DFT results

r2SCAN meta-GGA predicts that Ni$_{5}$IrGa$_{6}$ (space group C2/m, no. 12) has a states at Fermi level with spin-orbit coupling of 0.49 per eV per atom.
r2SCAN+rVV10 gives BaPd2Sb2 (space group P21/m) a states at Fermi level with spin-orbit coupling of 0.47 per eV per atom.
r2SCAN+rVV10 gives La$_{5}$CTe$_{4}$ (space group I4, no. 79) a states at Fermi level with spin-orbit coupling of 0.63 per eV per atom.
r2SCAN meta-GGA predicts that Sc$_{2}$SnO$_{2}$ (space group I4/mmm, no. 139) has a states at Fermi level with spin-orbit coupling of 0.18 per eV per atom.
r2SCAN meta-GGA predicts that VFeCoSn (space group F$\bar{4}$3m, no. 216) has a states at Fermi level with spin-orbit coupling of 0.47 per eV per atom.
r2SCAN+rVV10 predicts that Na$_{4}$LiBi$_{5}$ (space group P4/mmm, no. 123) has a states at Fermi level with spin-orbit coupling of 0.28 per eV per atom.
r2SCAN meta-GGA gives CeThIr2P2 (space group P-3m1) a states at Fermi level with spin-orbit coupling of 0.64 per eV per atom.
r2SCAN meta-GGA predicts that Sr$_{2}$Ni$_{3}$AuSb$_{4}$ (space group P$\bar{4}$m2, no. 115) has a states at Fermi level with spin-orbit coupling of 0.44 per eV per atom.
r2SCAN meta-GGA predicts that SrRhPtGe$_{2}$ (space group I$\bar{4}$m2, no. 119) has a states at Fermi level with spin-orbit coupling of 0.66 per eV per atom.
r2SCAN meta-GGA gives Li$_{4}$Np$_{3}$VSe$_{8}$ (space group R$\bar{3}$m, no. 166) a states at Fermi level with spin-orbit coupling of 0.20 per eV per atom.
r2SCAN meta-GGA predicts that Y2ZrPt9 (space group P4/mmm) has a states at Fermi level with spin-orbit coupling of 0.60 per eV per atom and a cohesive energy with spin-orbit coupling of 6.05 eV/atom.
r2SCAN meta-GGA gives TiIr2 (space group C2/m) a states at Fermi level with spin-orbit coupling of 0.48 per eV per atom and a cohesive energy with spin-orbit coupling of 6.62 eV/atom.